- RbTlGeS₃ (C2/m): r²SCAN+rVV10 compression modulus 20 GPa
- Sc₂MoO₆ (P321): r²SCAN+rVV10 compression modulus 170 GPa
- Ti₄GaSn (P6̄m2): r2SCAN meta-GGA compression modulus 120 GPa
- NiV₃O₈ (P1): r²SCAN+U compression modulus 149 GPa
- mu-Nb6Fe7 (R-3m): r2SCAN meta-GGA compression modulus 175 GPa
- Ni₂MnTe₃ (P6₃/mmc): r²SCAN+rVV10 compression modulus 66 GPa
- ZnNi₉O₁₀ (P1̄): r²SCAN+U compression modulus 211 GPa
- NiSb₂O₄ (P4₂/mbc): r²SCAN+U compression modulus 65 GPa
- Pb₃As₂ (R3̄m): r²SCAN+rVV10 compression modulus 41 GPa
- MgNi₁₂Al₃ (P4/mmm): r2SCAN meta-GGA compression modulus 187 GPa
- Hf₆PtC₄ (C2/m): r2SCAN meta-GGA compression modulus 185 GPa
- EuGaSn (P6₃/mmc): r2SCAN meta-GGA compression modulus 47 GPa
- Sc7Ge2Te2 (Imm2): r2SCAN meta-GGA compression modulus 76 GPa
- BaTi4Se8 (R-3m): r²SCAN+rVV10 compression modulus 36 GPa
- calcite-type FeBO3 (R-3c): r²SCAN+U compression modulus 196 GPa [measured: bulk modulus 223.5 GPa (trigonal, 298 K, adiabatic, Hill average of single-crystal stiffnesses, Brillouin scattering)]
- KGdTe₂ (R3̄m): r2SCAN meta-GGA compression modulus 29 GPa